Computed values

hexagonal WMo2Ru3 (space group No. 187) was studied in DFT (r2SCAN), where its cell volume per atom equals 14.7 A^3/atom. Within DFT (PBEsol), tetragonal Nb2Co3Al (space group No. 123) (remark: without LO-TO splitting) is found to have a top zone-centre optical mode of 353 1/cm. Within rev-vdW-DF2, WOF4 (space group C2/c) is found to have a computed direct gap Eg,dir of 4.408 eV. Within hybrid DFT (HSE06), Mg2NiAl (space group P63/mmc) (+1.5% uniaxial strain along [1-100], other dimensions held) is found to have a computed bandgap of 0.00 eV. Sn5Pb3Si2 (space group Imm2) (-3% biaxial strain in the (010) plane) was studied in SCAN, where its cell volume per atom equals 32.3 A^3/atom. Within BEEF-vdW, monoclinic CdBi2O6 (space group No. 12) (remark: doubtful: the average over energy may be far from the value at the Fermi level itself, and can even change the other way) is found to have an average DOS within approximately ±0.2 eV of the Fermi level of 0.365 states/eV per atom. Within SevenNet-0 (machine-learned potential), hexagonal Ti3Co3GeSi2 (space group No. 174) is found to have a Hill-averaged shear modulus GH of 51.26 GPa, a Young's modulus (Voigt–Reuss–Hill average) of 139.5 GPa, a C11 of 219.8 GPa, a C12 of 127.8 GPa, a C13 of 145.3 GPa and a C33 of 229.6 GPa. Within SOGGA11, orthorhombic ordered Sn0.2Ge0.8Se (space group No. 71) (uniaxial strain ε = +1% along [001]) is found to have a strain-induced change in total energy of 0.508 meV atom⁻¹ and a σ (uniaxial, tension positive) of 0.692 GPa.